{"compound": "FeB₂O₄", "space_group": "No. 148", "method": "r2SCAN+U", "K0 [GPa]": 225}
{"compound": "BaPbF₄", "space_group": "No. 11", "system": "without spin polarization", "method": "PBE0", "computed energy band gap [eV]": 6.99}
{"compound": "La₂Pt₂Pb", "space_group": "No. 127", "method": "r2SCAN+rVV10", "net magnetic moment μ [μB per atom]": 0.00}
{"compound": "K₄Ca₂As₂Te", "space_group": "No. 139", "method": "r2SCAN+rVV10", "E_f [eV per atom]": -1.06}
{"compound": "Ca₂Co₃Fe₂O₁₀", "space_group": "No. 1", "method": "PBE+U", "remark": "the magnetic order is undecided", "net magnetic moment μ [μB per atom]": 0.00}
{"compound": "Li2Pd2PtO7", "space_group": "C2/m", "method": "r²SCAN", "optical dielectric constant calculated with r2SCAN": 6.84}
{"compound": "rubidium copper trichloride", "space_group": "No. 60", "method": "r2SCAN+rVV10", "mass density [g/cm^3]": 3.44, "E_hull (compound itself excluded from the hull) [meV/atom]": 16, "E_coh per atom [eV per atom]": 3.22}
{"compound": "NiFeO2(OH)", "space_group": "R3m", "method": "r2SCAN+U+rVV10", "cell volume per atom [Å3/atom]": 9.3}
{"compound": "TaGe2", "space_group": "P6222", "method": "GGA-PBE", "K0 [GPa]": 149}
{"compound": "CaBeC", "space_group": "Pnma", "method": "r²SCAN", "E_f [eV per atom]": -0.17}
{"compound": "yttrium manganate", "space_group": "No. 9", "method": "r2SCAN+U+rVV10", "highest magnetic moment on any atom [μ_B]": 3.42, "magnetization [T]": 0.82, "magnitude of the spin polarisation of the Fermi-level density of states [%]": 100, "min(E_non-FM) − EFM [meV per magnetic atom]": 58, "experiment": "YMnO3 (hexagonal P6_3cm, P63cm): ordered moment 3 μB (for Mn, approximate value, below Neel temperature, neutron diffraction); YMnO3 (hexagonal, P63cm): saturation moment per atom 0.04 μB (in a saturating field, average per Mn over oxygen-deficient strained film on Al2O3 with coexisting ferromagnetic and antiferromagnetic regions, SQUID magnetometry)"}
{"compound": "RbNaLi₄Sb₂", "space_group": "No. 166", "method": "r²SCAN", "cell volume per atom [Å3/atom]": 24.7}